- FeRbSe2 (C2/c), +0.8% biaxial strain parallel to (010): MACE-MPA-0 (machine-learned potential) highest phonon frequency at q = 0 for the cell used in the calculation 254.8 cm⁻¹, strain energy per atom 0.323 meV/atom, average of the two in-plane principal stresses (tension taken as positive) 0.220 GPa
- CaCl2 (R-3m): rVV10 highest phonon frequency at q = 0 for the cell used in the calculation 287.0 cm⁻¹
- ordered Mg0.25Zn1.75Si (P-43m): r2SCAN meta-GGA highest phonon frequency at q = 0 for the cell used in the calculation 350.2 cm⁻¹, ΔH_mix relative to Mg2Si (Fm-3m) and Zn2Si (Fm-3m) 6.978 meV/atom
- Cd3Al3Sb3S2O (Cm): r2SCAN meta-GGA highest phonon frequency at q = 0 for the cell used in the calculation 652.6 cm⁻¹, ΔH_mix relative to CdAlSbS (R3m) and CdAlSbO (R3m) 4.021 meV/atom
- Ca2GaRu2Si (P4mm): PET-MAD-S 1.6 (machine-learned potential) highest phonon frequency at q = 0 for the cell used in the calculation 368.9 cm⁻¹
- Br3Y (C2/m): rVV10 highest phonon frequency at q = 0 for the cell used in the calculation 211.0 cm⁻¹
- BrClIRb (R3m): r2SCAN meta-GGA highest phonon frequency at q = 0 for the cell used in the calculation 230.4 cm⁻¹, ΔH_mix relative to RbIBr2 (R-3m) and RbICl2 (R-3m) 4.089 meV/atom
- MoN2 (P6422): r2SCAN+D3(BJ) highest phonon frequency at q = 0 for the cell used in the calculation 1139 cm⁻¹
- GeNbSi3Ta (P4mm): SevenNet-0 (machine-learned potential) highest phonon frequency at q = 0 for the cell used in the calculation 256.1 cm⁻¹
- CaCd4Se6Sr (C2): r2SCAN meta-GGA highest phonon frequency at q = 0 for the cell used in the calculation 206.3 cm⁻¹
- Pb4S2Se3Sn2Te (C2): DFT (PBEsol) (remark: doubtful: it relaxed to a cell whose proportions differ from the given one's by over 8%) highest phonon frequency at q = 0 for the cell used in the calculation 181.5 cm⁻¹, ΔH_mix relative to Pb2SnSSe2 (Imm2) and Pb2SnSTe2 (Imm2) 8.101 meV/atom
- F2O2Te (Pmm2), fixed WO2F2 cell: r2SCAN+rVV10 highest phonon frequency at q = 0 for the cell used in the calculation 844.3 cm⁻¹
- Sr2WO5 (C2/c), +1.2% biaxial strain in the (001) plane: r2SCAN meta-GGA highest phonon frequency at q = 0 for the cell used in the calculation 894.6 cm⁻¹, strain energy per atom 2.045 meV/atom, average of the two in-plane principal stresses (tension taken as positive) 1.794 GPa
- A-Gd2O3: HSE06 hybrid DFT highest phonon frequency at q = 0 for the cell used in the calculation 588.5 cm⁻¹, largest on-site spin moment 6.921 μB
- In3Na3S4Se2 (C2/m): r2SCAN meta-GGA highest phonon frequency at q = 0 for the cell used in the calculation 274.5 cm⁻¹, ΔH_mix relative to NaInSe2 (P-3m1) and NaInS2 (P-3m1) 6.090 meV/atom
- SnSi (Cm): GFN1-xTB (tight binding) highest phonon frequency at q = 0 for the cell used in the calculation 504.5 cm⁻¹
- Ag2HgS3SeSn (Cm): r2SCAN meta-GGA highest phonon frequency at q = 0 for the cell used in the calculation 329.7 cm⁻¹, ΔH_mix relative to Ag2HgSnS4 (I-42m) and Ag2HgSnSe4 (I-42m) 0.830 meV/atom
- ordered Hf0.5Zr0.5S2 (P2/m): DFT-LDA highest phonon frequency at q = 0 for the cell used in the calculation 344.1 cm⁻¹
- Cl6CsFr2I3 (C2/m): r2SCAN meta-GGA highest phonon frequency at q = 0 for the cell used in the calculation 261.5 cm⁻¹, ΔH_mix relative to FrICl2 (R-3m) and CsICl2 (R-3m) 0.217 meV/atom
- AgAlS2 (Pna21): HSE06 hybrid DFT highest phonon frequency at q = 0 for the cell used in the calculation 463.7 cm⁻¹
- MnTe (Cmc21), uniaxial strain ∥ [100]: +2.4%, transverse dimensions constant: r2SCAN meta-GGA highest phonon frequency at q = 0 for the cell used in the calculation 192.8 cm⁻¹, largest on-site spin moment 4.373 μB, strain energy per atom 3.601 meV/atom, uniaxial stress (tension positive) 1.398 GPa; vs experiment: unstrained MnTe (NiAs type, P63/mmc): ordered moment 5 μB (for Mn)
- As2GaIn2Sb (P1): PET-OMAD-S (machine-learned potential) highest phonon frequency at q = 0 for the cell used in the calculation 239.7 cm⁻¹
- KRbLi2I4 (Amm2): PET-MAD-S 1.6 (machine-learned potential) highest phonon frequency at q = 0 for the cell used in the calculation 311.0 cm⁻¹
- HgMg3Se4 (Amm2): r2SCAN meta-GGA highest phonon frequency at q = 0 for the cell used in the calculation 313.0 cm⁻¹